Simulation summary

At the r2SCAN level, substitutional Ru on the Al site of the Σ9(221)[1-10] symmetric tilt grain boundary in CsCl-type RuAl (segregant areal density 1.25 nm^-2) (remark: not checked against measurements) shows a lowest segregation energy relative to the same kind of site in bulk RuAl (negative if bound) of -0.22 eV.